Calculated properties

At the HSE level, In1 Pd9 Sn2 (P$\bar{3}$m1, no. 164) shows a formation enthalpy of -0.7 eV per atom.

At the r²SCAN level, Ge7 Si3 Sn2 (P3m1, no. 156) shows a formation enthalpy of 0.1 eV per atom.

According to HSE, Ge1 Rh4 Si1 Ti2 (Cmmm, no. 65) has a formation enthalpy of -1.1 eV per atom.

According to MACE-MPA-0 (machine-learned potential), Pb5 S1 Se1 Te3 (R3m, no. 160) (remark: doubtful: it relaxed to a cell whose proportions differ from the given one's by over 8%) has a formation enthalpy of -0.3 eV per atom.

According to HSE, Ge3 Sn5 (P1, no. 1) has a formation enthalpy of 0.2 eV per atom.

At the HSE level, Ba1 F6 Pd1 (Fm$\bar{3}$m, no. 225) shows a formation enthalpy of -2.4 eV per atom.

At the HSE level, HgZnSn2Bi4 (I-4) shows a formation enthalpy of 0.1 eV per atom.

According to r²SCAN, K1 Li2 Na1 Se2 (P4mm, no. 99) has a formation enthalpy of -1.4 eV per atom.

At the GGA-PBEsol level, Mg2CdZnSe4 (Pmm2) shows a formation enthalpy of -0.9 eV per atom.

According to LDA, Sc2BiSbSe4Te2 (Cm) (remark: doubtful: it includes the strain energy of another functional's geometry) has a formation enthalpy of -0.9 eV per atom.

At the RPA@r2SCAN level, HfTaNiSi3 (Amm2) shows a formation enthalpy of -0.4 eV per atom.

According to r²SCAN, Ag1 In5 Y1 (P4/mmm, no. 123) has a formation enthalpy of -0.3 eV per atom.